Simulation summary

Crystal, Symmetry, Method, Result
C12H14CaN4O8, "C2/c, monoclinic", r2SCAN + spin-orbit coupling, energy separation of the spin-split valence bands 0.00 meV; α (VB spin splitting) 0.00 eV Å; conduction-band spin splitting Δ_c 0.00 meV; conduction-band spin-splitting coefficient α 0.00 eV Å
RbNaTlBi, "R3m, rhombohedral", r2SCAN + spin-orbit coupling, energy separation of the spin-split valence bands 460 meV; conduction-band spin splitting Δ_c 170 meV
Hg2GeS4, "I-42m, tetragonal", r2SCAN + spin-orbit coupling, energy separation of the spin-split valence bands 2 meV; conduction-band spin splitting Δ_c 0.00 meV; conduction-band spin-splitting coefficient α 0.12 eV Å
RbAuThTe3, "Cmcm, orthorhombic", r2SCAN + spin-orbit coupling, energy separation of the spin-split valence bands 0.00 meV; α (VB spin splitting) 0.00 eV Å; conduction-band spin splitting Δ_c 0.00 meV; conduction-band spin-splitting coefficient α 0.00 eV Å
SiP2S6, "R3, rhombohedral", r2SCAN + spin-orbit coupling, energy separation of the spin-split valence bands 6 meV; conduction-band spin splitting Δ_c 0.00 meV
NH4AlCl4, "I4_1/a, tetragonal", r2SCAN + spin-orbit coupling, energy separation of the spin-split valence bands 0.00 meV; α (VB spin splitting) 0.00 eV Å; conduction-band spin splitting Δ_c 0.00 meV; conduction-band spin-splitting coefficient α 0.00 eV Å
FrAuCl4, "C2/c, monoclinic", r2SCAN + spin-orbit coupling, energy separation of the spin-split valence bands 0.00 meV; α (VB spin splitting) 0.00 eV Å; conduction-band spin splitting Δ_c 0.00 meV; conduction-band spin-splitting coefficient α 0.00 eV Å
HgTiMoO6, "P3, trigonal", r2SCAN + spin-orbit coupling, energy separation of the spin-split valence bands 0.00 meV; conduction-band spin splitting Δ_c 39 meV